Simulation summary

| Crystal | Symmetry | Case | Method | Electron work function [eV] |
|---|---|---|---|---|
| Pt2Pd8Bi | C2/m | (100) facet, film thickness 6.9 Å | HSE06 | 5.21 |
| D019 Fe3Ge | - | (10-10) facet, film thickness 4.4 Å | PBEsol | 4.77 |
| ordered W0.625Mo0.375 | P4/mmm | (110) facet, film thickness 6.7 Å | r2SCAN | 4.80 |
| rhombohedral Ni3Se2 | R32 | (10-10) facet, film thickness 5.1 Å | PBEsol | 4.86 |
| CuPtSb | F-43m | (110) facet, film thickness 10.7 Å | PBEsol | 4.77 |
| TaMo2 | P4/mmm | (110) facet, film thickness 4.5 Å | vdW-DF3-opt1 | 4.66 |
| CrB-type YSi | Cmcm | (001) surface, 17.1 Å film | r2SCAN | 3.11 |
| Ca2YAu3 | Cmmm | (010) facet, film thickness 7.6 Å | HSE06 | 2.80 |
| K2Pd2CoS4 | Fmmm | (110) surface, 7.9 Å film | PBEsol | 4.30 |
| ZrCu2Ga | Fm-3m | (110) facet, film thickness 6.5 Å | PBEsol | 4.40 |
| Hf4FePt | P4/mcc | (101) facet, film thickness 4.2 Å | vdW-DF3-opt2 | 3.99 |
| Ce2Si7 | Cmmm | (110) surface, 22.8 Å film | PBEsol | 4.31 |
| HfNb2Si2 | - | (100) film, about 10 Å thick (on the ordered crystal's own axes), with Ta for the outermost Nb | LDA | 4.57 |
| Ba2In | Pnma | (100) surface, 15.7 Å film | vdW-DF-cx | 0.85 |
| LaAg2Al2 | P4/nmm | (100) facet, film thickness 6.6 Å | HSEsol | 3.55 |
| Hf2In5 | P4/mbm | (100) facet, film thickness 15.3 Å | HSE06 | 3.82 |